First-principles data

At the PET-OMat-S (machine-learned potential) level, RuPb$_{2}$TaO$_{6}$ (No. 225) (-3% (111) biaxial strain, out-of-plane dimension fixed) shows an energy relative to the unstrained cell of 30.82 meV/atom and a mean in-plane stress, positive in tension of -13.50 GPa.
At the MACE-MPA-0+D3(BJ) (machine-learned potential) level, BaSrMg4Bi4 (P-3m1) (+1.2% uniaxial strain along [1-100]) shows an energy relative to the unstrained cell of 0.756 meV/atom and a uniaxial stress, positive in tension of 0.627 GPa.
According to PET-OMat-S (machine-learned potential), cubic perovskite CsPbBr$_{3}$ (shear strain of +2.25% between the [001] and [110] directions) has an energy relative to the unstrained cell of 0.280 meV/atom and a shear stress of 0.089 GPa.
At the LDA level, Al3P2As (Imm2) (+2.4% biaxial strain in the (001) plane, other dimensions held) shows an energy relative to the unstrained cell of 13.24 meV/atom and a mean in-plane stress, positive in tension of 4.121 GPa.
According to PBEsol, NbP (No. 109) (+2% strain applied along the [001] axis) has an energy relative to the unstrained cell of 3.583 meV/atom and a uniaxial stress, positive in tension of 3.999 GPa.
At the PET-MAD-S 1.6 (machine-learned potential) level, a freestanding sheet of BiSbSeTe$_{2}$ (both in-plane lattice constants changed by +1%) shows an energy relative to the unstrained cell of 1.344 meV/atom and a mean in-plane stress, positive in tension of 0.667 N/m.
At the PBE level, wurtzite CdO (No. 186) (under biaxial strain of +1% in the (11$\bar{2}$0) plane) shows an energy relative to the unstrained cell of 0.856 meV/atom and a mean in-plane stress, positive in tension of 0.888 GPa.
At the PET-OMAD-S+D3(BJ) (machine-learned potential) level, HgBr (I4/mmm) (+3.38% shear strain between [110] and [001]) shows an energy relative to the unstrained cell of 0.941 meV/atom and a shear stress of 0.320 GPa.
According to LDA, MoZrSe$_{4}$ (No. 187) (under biaxial strain of +1% in the (0001) plane) has an energy relative to the unstrained cell of 2.606 meV/atom and a mean in-plane stress, positive in tension of 1.841 GPa.
At the PET-MAD-S 1.6 (machine-learned potential) level, Ga$_{2}$AlN$_{3}$ (No. 156) (+3% (0001) biaxial strain, out-of-plane dimension fixed) shows an energy relative to the unstrained cell of 29.38 meV/atom and a mean in-plane stress, positive in tension of 13.34 GPa.
At the r2SCAN level, ordered In$_{0.75}$Ga$_{0.25}$P (No. 8) (-1% strain applied along the [001] axis) shows an energy relative to the unstrained cell of 0.847 meV/atom and a uniaxial stress, positive in tension of -1.046 GPa.
At the PBEsol level, rutile TiO$_{2}$ (-0.75% strain applied along the [001] axis) shows an energy relative to the unstrained cell of 0.715 meV/atom and a uniaxial stress, positive in tension of -2.989 GPa.
According to PET-OMAD-S (machine-learned potential), TiMo$_{3}$Ge$_{8}$ (No. 6) (-2% strain applied along the [100] axis) has an energy relative to the unstrained cell of 4.040 meV/atom and a uniaxial stress, positive in tension of -4.191 GPa.
At the PET-OMAD-S (machine-learned potential) level, Ga$_{3}$P$_{2}$As (No. 115) (+0.75% strain applied along the [100] axis) shows an energy relative to the unstrained cell of 0.430 meV/atom and a uniaxial stress, positive in tension of 0.845 GPa.
At the MACE-MPA-0 (machine-learned potential) level, Hf$_{2}$GeSiO$_{8}$ (No. 82) (under biaxial strain of +1.2% in the (110) plane) shows an energy relative to the unstrained cell of 3.300 meV/atom and a mean in-plane stress, positive in tension of 4.228 GPa.
At the PET-OMAD-S (machine-learned potential) level, ordered Mg$_{0.125}$Zn$_{0.875}$O (No. 156) (-3% (0001) biaxial strain, out-of-plane dimension fixed) shows an energy relative to the unstrained cell of 22.30 meV/atom and a mean in-plane stress, positive in tension of -10.68 GPa.
At the MACE-MPA-0 (machine-learned potential) level, Cd2InVO6 (C2/m) (+1% uniaxial strain along [001]) shows an energy relative to the unstrained cell of 0.783 meV/atom and a uniaxial stress, positive in tension of 2.076 GPa.
According to PW91, a freestanding sheet of NiO$_{2}$ (both in-plane lattice constants changed by +1.5%) has an energy relative to the unstrained cell of 5.137 meV/atom and a mean in-plane stress, positive in tension of 2.518 N/m.
At the PET-OMat-S (machine-learned potential) level, ordered TiGa$_{0.5}$Al$_{0.5}$ (No. 65) (+1.5% [010] uniaxial strain, lateral dimensions fixed) shows an energy relative to the unstrained cell of 1.960 meV/atom and a uniaxial stress, positive in tension of 2.603 GPa.
At the PET-MAD-S 1.6 (machine-learned potential) level, Hf$_{2}$ZrTiN$_{4}$ (No. 25) (under biaxial strain of +1% in the (001) plane) shows an energy relative to the unstrained cell of 3.080 meV/atom and a mean in-plane stress, positive in tension of 4.293 GPa.
According to SevenNet-0 (machine-learned potential), CrVBi$_{2}$ (No. 164) (under biaxial strain of +0.8% in the (0001) plane) (remark: doubtful: it relaxed to a cell whose proportions differ from the given one's by over 8%) has an energy relative to the unstrained cell of 0.667 meV/atom and a mean in-plane stress, positive in tension of 0.607 GPa.
At the PET-OMAD-S (machine-learned potential) level, Tl$_{3}$AsSe$_{2}$S (No. 8) (+0.8% strain applied along the [001] axis) shows an energy relative to the unstrained cell of 0.102 meV/atom and a uniaxial stress, positive in tension of 0.153 GPa.
According to PET-OMAD-S (machine-learned potential), IrNiSi$_{2}$ (No. 25) (under biaxial strain of -1% in the (001) plane) has an energy relative to the unstrained cell of 2.673 meV/atom and a mean in-plane stress, positive in tension of -3.480 GPa.
According to PET-OMAD-S (machine-learned potential), Sn2GeC (I212121) (+3.6% biaxial strain in the (001) plane) has an energy relative to the unstrained cell of 14.16 meV/atom and a mean in-plane stress, positive in tension of 2.756 GPa.